Computed values

hexagonal NbSi2 (space group P6222, no. 180), Au in solid solution, rich limits set by the pure elements or spontaneous vacancies, ignoring other compounds
functional: RPBE on r2SCAN geometries
remark: not checked against measurements
equilibrium activation energy for diffusion by the interstitial mechanism, relative to its most stable site (Nb-rich limit): 4.16 eV
equilibrium activation energy for diffusion by the interstitial mechanism, relative to its most stable site (Si-rich limit): 3.37 eV

H-covered Si(111), reaction Ga(CH3)3(g) + H* → Ga(CH3)2* + CH4(g) (exchange with a surface group; the two bonds swap partners) at a surface Si atom, 1.15 nm² cell
functional: ωB97M-V//r2SCAN+rVV10 with a CCSD(T) cluster correction
remark: not checked against measurements
adsorption energy of the reactant before it reacts (negative values mean binding): -0.42 eV
E_rxn (separated products vs. separated reactants): -0.93 eV
reaction energy excluding product desorption (separated reactants to adsorbed products): -1.08 eV
desorption energy of the gas-phase product: 0.16 eV

SiMeCl3 adsorbed on bare monoclinic HfO2(-111), coverage 0.76 per nm², reacted: split into SiCH3Cl2 (on Hf and O) and Cl (on Hf), 1 Si-Cl bond opened
functional: HSE06-D3//r2SCAN+rVV10
remark: not checked against measurements; other products may be lower
adsorption energy of the reacted state relative to the gas-phase molecule (negative if exothermic): -3.16 eV

4H-SiC (space group P63mc), H on C's site, 4H polytype, quasi-cubic (k) C site, charge -1, H relaxed off the site
functional: DFT (r2SCAN)
off-centre shift of hydrogen relative to the lattice site: 0.96 Å

hexagonal TaSi2 (space group P6222, no. 180), freestanding 1.2-nm-thick (10-10)-oriented thin film, 17 atomic layers, both faces Si-terminated and cut 0.66 Å above the next Si layer, 300 K, current along [0001]
functional: DFT (r2SCAN)
remark: not checked against measurements
G_ball/W (ΔEF = -0.2 eV): 2.47 G₀/nm
G_ball/W (ΔEF = -0.1 eV): 4.36 G₀/nm
G_ball/W (ΔEF = +0.1 eV): 5.59 G₀/nm
G_ball/W (ΔEF = +0.2 eV): 4.94 G₀/nm

Ni(C2H4NO2)3⁻ (aq), octahedral, triplet, ligand bound by 3 amine N and 3 carboxyl O; ligand, in any protonation state: glycinate
functional: ωB97M-V/SMD//B3LYP-D4 with no outer waters
lowest nickel–carboxyl oxygen Wiberg bond order: 0.16
highest Ni–O(carboxyl) Wiberg bond order: 0.17
ligand amine N–Ni Wiberg bond order: 0.20

amorphous In-Ga-O with In:Ga = 1:2, O atom (bonded to 1 In and 3 Ga; to 1 In and 2 Ga without the defect; 3.81 Å from the defect) at an O vacancy holding one H (charge +1; as H on metal; the missing O was bonded to 1 In and 2 Ga; nearest metals Ga at 1.9 Å, In at 2.2 Å, Ga at 2.3 Å, Ga at 3.1 Å and Ga at 3.7 Å)
functional: DFT (r2SCAN)
remark: not checked against measurements; a learned potential made the glass; without the cell's charged background, about 0.2 eV higher per unit of positive charge; with the core hole its sign may differ
initial-state O 1s core-level shift (CLS) from the mean O binding energy in the defect-free film: 0.42 eV
ΔEB(O 1s, initial state) with respect to the same site in the defect-free cell: 0.36 eV

homogeneous gas-phase protolytic reaction between SiH(CH3)3 and PH3 producing CH3SiH(CH3)PH2 and CH4
functional: ωB97X-D3(BJ)
length of the reacting Si–C bond in the first reactant: 1.87 Å
Mayer bond order of the reacting Si-C bond in the first reactant: 1.11
Hirshfeld charge q_Si in reactant 1: 0.36 e
separation between the H and P atoms of the second reactant's reacting bond: 1.42 Å
BO_Mayer(H–P) of the reacting bond in reactant 2: 0.98

S substituting for Co at the coincidence interface of Si-terminated CoSi2(111) with Ta-terminated WC-type TaN(0001), one solute atom per 0.86 nm², matched at 7:12 surface cells, rotated by 10.9°, TaN strained by -2.2% and -2.2%
functional: RPBE
remark: not checked against measurements; an idealized interface, with no sites tried inside the TaN
solute segregation energy to the energetically preferred site from a substitutional site in bulk CoSi2 (negative if bound): -0.14 eV

bare rutile TiO2(110), ordered monolayer of the phosphonic acid C12H24F3O3P (R-PO(OH)2 → RPO3H* + H*, R = 12,12,12-trifluorododecyl, H* on a surface anion), 3.92 molecules per nm², 3 per cell
functional: r2SCAN+rVV10 on rev-vdW-DF2 geometries
remark: not checked against measurements; sensitive to the slab's thickness; not every molecule is bonded to the surface; protons moved, so the layer isn't quite the equation's product
reaction energy per molecule relative to the uncoated surface and gas-phase molecules (negative = favorable): -3.30 eV

acetic acid adsorbed on hydroxylated tetragonal SrTiO3(001), SrO-ended, with 3.3 OH that bridge two Sr and 3.3 lattice OH per nm², coverage 0.83 per nm², reacted: split into C2H3O2 (on Sr) and H (on O), 1 O-H bond opened
functional: ωB97M-V//r2SCAN+rVV10
remark: not checked against measurements; the real surface's reconstruction is left out; the surface is metastable, as it has a lower form; other products may be lower
adsorption energy of the reacted state relative to the gas-phase molecule (negative if exothermic): -2.13 eV

O dangling bond on a single Si near the SiO2/Si(001) interface (model 3), 5.3 Å into the amorphous SiO2 from interface 1, total charge 0, reaction: O-H + H′2 → O-H′ + HH′
functional: r2SCAN + transition-state theory with a kT/h prefactor
remark: one path at one site in one model; the products have a lower arrangement; the same calculation in HSE06 missed its lab check
log10 of the ZPE-corrected reverse rate constant in s⁻¹ at 125 °C: -22.4
log10 of the ZPE-corrected reverse rate constant in s⁻¹ at 400 °C: -7.7

the aqueous cleavage of the Hf-O bond of Hf(OH)3-OZr(OH)3 (a cluster model of doped or mixed HfO2) by HF, 3 further explicit waters, etchant at 1 mol/L, a path on which the metal first binds the new group
functional: ωB97M-V/SMD//B3LYP-D4
remark: this method missed its lab check; the metal has fewer neighbors than in many solids, so may react far more easily than its film; the metal may hold too few waters; ωB97M-V's barriers on metals are below measured ones; forms with a further bridge, which can be much lower, were left out
ΔG‡ at 25 °C (maximum rise in G from the reactants or any prior minimum): 53.0 kJ mol⁻¹
log10 of the reaction rate per bond in 1/s from the Eyring equation at 25 °C with 1 M etchant: 3.5

amorphous mixed oxide of indium, gallium and zinc in the atomic proportions 1:1:4, O atom (bonded to 2 In and 2 Zn; 2.96 Å from the defect) at interstitial H (charge +1; as a hydroxyl; nearest metals Zn at 2.4 Å, Ga at 2.4 Å, Zn at 2.6 Å, In at 2.7 Å and Ga at 2.8 Å)
functional: DFT (r2SCAN)
remark: such values missed their lab check; a learned potential made the glass; includes a lasting rearrangement of the glass
electric quadrupole coupling constant C_Q of the O-17 nucleus: 2.10 MHz
electric field gradient asymmetry parameter: 0.43

α-cristobalite SiO2(101) surface with 4.9 single silanol groups per nm², band of the bend of OH bonded to Si (the higher in wavenumber of 2 such; one mode per cell) at the reacting site after the step Mg-O-H* + Hf(NMe2)4 → Mg-O-Hf(NMe2)3* + HNMe2 (earlier: MgCp2 binds at O-H and loses Cp as CpH, then H2O replaces the grafted group's Cp with OH, releasing CpH), 1.6 nm² cell
functional: r2SCAN+rVV10
remark: such values missed their lab check in r2SCAN+rVV10; the product may have lower forms
harmonic vibrational frequency: 1185 1/cm
harmonic wavenumber ν̃ of the deuterated analogue (D instead of H): 869 1/cm

an extra Ta atom in organosilicate glass (SiCOH) with CH2 as a quarter of its bridges, charge +1, mean over cells
functional: DFT (r2SCAN)
remark: the glass is a bond-switching model; an electronic state is unsure; a saddle is unconfirmed
QTAIM charge of Ta at the transition state of migration: 1.73 e
net spin moment at the migration saddle point: 0.7 μB
d_min(Ta–X), X = any atom, migration saddle point: 1.79 Å
strain energy of the glass at the transition state of migration: 8.86 eV

homogeneous gas-phase protolytic reaction between WCl6 and HBr producing WBrCl5 and HCl
functional: transition-state theory with Eckart tunneling on ωB97M-V//ωB97X-D3(BJ)
remark: this method missed its lab check on rates
log10 of the high-pressure-limit rate constant (cm³ molecule⁻¹ s⁻¹) at 100 °C: -28.5
log10 of the high-pressure-limit rate constant (cm³ molecule⁻¹ s⁻¹) at 200 °C: -25.1
log10 of the high-pressure-limit rate constant (cm³ molecule⁻¹ s⁻¹) at 300 °C: -22.8
log10 of the high-pressure-limit rate constant (cm³ molecule⁻¹ s⁻¹) at 400 °C: -21.2

rutile GeO2 (space group P42/mnm), Sr on Ge's site
functional: DFT (r2SCAN)
strontium Bader net charge at a total defect charge of -2: 1.56 e

cubic Ta (space group Im-3m, no. 229), step kink (step edge ∥ [001]) on the (110) surface, unreconstructed, from the vicinal (10 5 -1) surface with kinks 8.2 Å apart and terraces 7.0 Å wide, for the Ta atom with 8 neighbours within 3.41 Å
functional: DFT (PBEsol)
displacement u⊥ from the bulk lattice site (normal to the vicinal plane, positive outwards): -0.29 Å
average relative bond-length change Δd/d_bulk: -3.9 %
centre of the occupied d band (εd − EF): -1.59 eV

amorphous mixed oxide of indium, gallium and zinc in the atomic proportions 2:1:2, H atom (of a hydroxyl; nearest O at 1.023 and 3.11 Å; its O has Zn at 1.95 Å (which has 4 O), Zn at 1.99 Å (4 O), Zn at 2.10 Å (4 O); H at 1.264 Å) at two interstitial H from a split H2 (charge 0; as one H on metal and a hydroxyl; the metals nearest to either H are In at 1.9 Å, Zn at 2.4 Å, Zn at 2.4 Å, Zn at 2.5 Å and Zn at 2.5 Å)
functional: LAK on r2SCAN geometries
remark: such values missed their lab check, which had only other elements; a learned potential made the glass
quadrupolar coupling C_Q(²H): 0.157 MHz
electric field gradient asymmetry parameter: 0.05

GaAs (001) (clean, c(4x4) beta reconstruction), neutral N atom on As's site, 1.28 nm² cell
functional: RPBE//r2SCAN+rVV10
remark: r2SCAN+rVV10 missed its lab check
E_seg(8→1) (negative = favourable): 0.94 eV
segregation energy from the eighth atomic layer to the second atomic layer (a fourfold site next to two anions) (negative if favourable): 0.38 eV
segregation energy from the eighth atomic layer to the second atomic layer (a threefold site next to one anion) (negative if favourable): -0.17 eV
segregation energy from the eighth atomic layer to the fourth atomic layer (negative if favourable): -0.59 eV
segregation energy from layer 8 to layer 6, negative if favorable: 0.00 eV

β-phase ZrF4(100) with a single added ZrF4 unit, reaction Zr* + 4 F* + 3 CF3COOH(g) → ZrF(CF3COO)3(g) + 3 HF(g) at the added Zr atom (originally bonded to 6 F), 1.54 nm² cell
functional: rev-vdW-DF2//r2SCAN+rVV10
remark: r2SCAN+rVV10 missed its lab check on which materials etch
ΔE_rxn per atom removed (overall reaction): 2.08 eV

gas-phase dissociation InPhCl2 → InPhCl + Cl
functional: CCSD(T)//ωB97X-D3(BJ)
remark: not checked against measurements
bond strength (BDE, 0 K): 3.95 eV

monoclinic ZrO2 (space group P21/c), Ti on Zr's site, charge -1, spin 1/2, about C1 symmetry, nucleus: Ti with 7 O at 2.03 to 2.34 Å, part of the defect and with the most spin
functional: hybrid DFT (HSE06)
remark: not checked against measurements
CQ(⁴⁷Ti): 63.3 MHz
asymmetry parameter η: 0.74